Calculated properties

compound & symmetry & system & theory & remark & result \\
\hline
tetragonal Pd$_{7}$Au$_{6}$Sn$_{3}$ & No. 123 & neutral Vac$_\text{Sn}$ defect (next to 4 Au and 8 Pd), 32-atom cell, from the pure elements & r²SCAN+SOC & doubtful: it includes the strain energy of another functional's geometry & formation energy 1.77 eV \\
LuSc3H4O4Se4 & Cm & - & B3PW91 & doubtful: it includes the strain energy of another functional's geometry & mixing enthalpy with respect to P21/m LuHOSe and P21/m ScHOSe 4.150 meV per atom \\
tetragonal La$_{2}$Pd$_{2}$PAsO$_{2}$ & No. 99 & - & MACE-MPA-0 (machine-learned potential) & - & volume 18.0 Å3/atom \\
tetragonal SrMg$_{8}$Ir$_{4}$ & No. 139 & neutral B$_\text{i}$ defect, 52-atom cell & r2SCAN meta-GGA & - & largest atomic shift in the host crystal 0.475 angstrom \\
tetragonal Pd$_{3}$ZnIn$_{2}$ & No. 123 & - & r2SCAN meta-GGA & - & D(E) averaged from about 0.2 eV below to about 0.2 eV above E$_{F}$ 0.334 states/eV per atom \\
trigonal Mg$_{3}$RhAg$_{2}$ & No. 164 & (10-10) surface, 3.9 Å film & r²SCAN+D3(BJ)-ATM & - & D(E) averaged from about 0.2 eV below to about 0.2 eV above E$_{F}$ 0.319 states/eV per atom \\
Ti2ZnN & P63/mmc & Bi substituting for Ti, 25% Bi & DFT (PBEsol) & - & D(E) averaged from about 0.4 eV below to about 0.4 eV above E$_{F}$ 0.459 states/eV per atom \\
orthorhombic La$_{3}$IrO$_{7}$ & No. 63 & - & r2SCAN meta-GGA & - & volume 14.5 Å3/atom \\
MgZn6Te7 & R3m & - & r2SCAN meta-GGA & - & lattice parameter a 4.352 angstrom; unit cell dimension c 74.93 angstrom \\
tetragonal Ti$_{4}$TaAl$_{5}$ & No. 123 & (110) surface, 7.9 Å film & r2SCAN meta-GGA & - & work function Φ 4.11 eV \\
δ-lithium metaaluminate & - & (110) surface, 9.6 Å film & rigid-ion Morse (force field) & - & surface energy 2.45 J m⁻² \\
tetragonal Ti$_{5}$Se$_{4}$ & No. 87 & Ce$_\text{Ti}$ defect (12-fold site), 1 in 15 & DFT (PBEsol) & - & lattice parameter a 9.692 angstrom; unit cell dimension c 3.407 angstrom; ⟨d$_{NN}$⟩ (dopant site, 12-fold coordination) 2.832 angstrom; relative change in volume per atom 1.494 % \\
monoclinic TaW$_{3}$S$_{4}$Se$_{4}$ & No. 8 & As$_\text{Se}$ defect (site 4 of 4), 1 in 8 & SevenNet-0 (machine-learned potential) & doubtful: it includes the strain energy of another functional's geometry & substitution energy E$_{sub}$ 0.89 eV \\
cubic La$_{3}$YN$_{4}$ & No. 221 & - & HSE06 hybrid DFT & - & theoretical bandgap energy 0.64 eV \\
orthorhombic KSrBrI$_{2}$ & No. 63 & S$_\text{Br}$ defect, 25% S & PBEsol+D3(BJ) & - & total spin magnetic moment of the cell 1 μ_B; highest spin magnetic moment among all atomic sites 0.412 μ_B \\
hexagonal WMn$_{2}$ & No. 194 & - & HSE06 hybrid DFT & doubtful: the cells may differ in a second way, such as a distortion that only some of them made, so their differences needn't come from the stated change & D(E) averaged from about 0.4 eV below to about 0.4 eV above E$_{F}$ 0.724 states/eV per atom \\
hexagonal W$_{2}$MoCrC$_{4}$ & No. 189 & - & HSE06 hybrid DFT & - & D(E) averaged from about 0.4 eV below to about 0.4 eV above E$_{F}$ 0.249 states/eV per atom \\
monoclinic K$_{2}$VBr$_{6}$ & No. 12 & (001) surface, 17.8 Å film & HSE06 hybrid DFT & - & mean nearest-neighbour (NN) spacing 2.674 angstrom; film thickness (nucleus to nucleus) 15.59 angstrom; minimum atomic pair distance r$_{min}$ 2.391 angstrom \\
monoclinic In$_{8}$Ga$_{4}$Sb$_{5}$P$_{7}$ & No. 5 & - & r2SCAN meta-GGA & - & conduction-band effective mass 0.04 m_0 \\
rhombohedral V$_{3}$Mo$_{2}$ & No. 166 & - & WC & doubtful: it includes the strain energy of another functional's geometry & heat of formation -0.11 eV atom⁻¹ \\
rhombohedral Y$_{4}$AuCu$_{2}$Zn & No. 166 & (10-10) surface, 7.1 Å film & MS-PBEl & doubtful: it includes the strain energy of another functional's geometry & surface energy 1.21 J m⁻² \\
quaternary Heusler TiFeCoSn & - & - & DFT-LDA & - & D(E) averaged from about 0.2 eV below to about 0.2 eV above E$_{F}$ 0.602 states/eV per atom; average electron speed at the Fermi level 2.131 10⁵ m/s; spin polarisation near the Fermi level 82.47 %; highest spin magnetic moment among all atomic sites 0.690 μ_B \\
BaMgAsF & - & (100) thin film, about 11 Å thick (on the ordered crystal's own axes), with Sb for the outermost As & DFT (PBEsol) & - & mean nearest-neighbour (NN) spacing 2.607 angstrom; distance between the outermost atomic planes 9.287 angstrom; substituent–host NN distance in the slab 2.670 angstrom \\
tetragonal YPt$_{9}$Ga$_{2}$ & No. 123 & neutral Vac$_\text{Ga}$ defect, 24-atom cell, from the pure elements & HSE06 hybrid DFT & doubtful: it includes the strain energy of another functional's geometry & formation energy 3.31 eV \\